When AlB₄Hf (space group P6/mmm, no. 191) is calculated with r2SCAN meta-GGA, the DOS(EF) (with SOC) is 0.21 per eV per atom and the E_coh (SOC) is 6.21 eV/atom.
When Ga₂Sn₂Zn (space group P4/mbm, no. 127) is calculated with r2SCAN meta-GGA, the DOS(EF) (with SOC) is 0.41 per eV per atom.
We ran r2SCAN meta-GGA on As₄IrNi₃Y₂ (space group P4̄m2, no. 115) and found that its DOS(EF) (with SOC) is 0.44 per eV per atom.
We ran r2SCAN meta-GGA on Mg4PdAu5 (space group P4/mmm) and found that its DOS(EF) (with SOC) is 0.31 per eV per atom.
We ran r2SCAN meta-GGA on Mg4PtAg2 (space group R-3m) and found that its DOS(EF) (with SOC) is 0.35 per eV per atom.
When Pt₂RhTe₆ (space group C2/m, no. 12) is calculated with r2SCAN+rVV10, the DOS(EF) (with SOC) is 0.25 per eV per atom.
When Hf5ZrRu4 (space group P4/mmm) is calculated with r2SCAN meta-GGA, the DOS(EF) (with SOC) is 0.41 per eV per atom and the E_coh (SOC) is 6.69 eV/atom.
When Mn₂NiPt₉ (space group P4/mmm, no. 123) is calculated with r2SCAN meta-GGA, the DOS(EF) (with SOC) is 0.93 per eV per atom and the E_coh (SOC) is 5.13 eV/atom.
When Au₃Ni₄ (space group I4/mmm, no. 139) is calculated with r2SCAN meta-GGA, the DOS(EF) (with SOC) is 0.76 per eV per atom.
We ran r2SCAN meta-GGA on Au₁₀CaZn₂ (space group Fmmm, no. 69) and found that its DOS(EF) (with SOC) is 0.28 per eV per atom.
We ran r2SCAN meta-GGA on Ni₅PtTi₆ (space group P1̄, no. 2) and found that its DOS(EF) (with SOC) is 0.78 per eV per atom and its E_coh (SOC) is 5.13 eV/atom.
We ran r2SCAN+rVV10 on Sb₃SnZn₃ (space group R3̄, no. 148) and found that its DOS(EF) (with SOC) is 0.29 per eV per atom.
When HfMoNbZn (space group P4mm, no. 99) is calculated with r2SCAN meta-GGA, the DOS(EF) (with SOC) is 0.74 per eV per atom.
When Ac₄CeN₅ (space group I4, no. 79) is calculated with r2SCAN meta-GGA, the DOS(EF) (with SOC) is 0.38 per eV per atom.
We ran r2SCAN meta-GGA on Ti3NiIr2GaAl2 (space group Amm2) and found that its DOS(EF) (with SOC) is 0.19 per eV per atom.
We ran r2SCAN meta-GGA on Tb2Tl (space group Pmmn) (remark: 4f levels left out) and found that its DOS(EF) (with SOC) is 0.48 per eV per atom.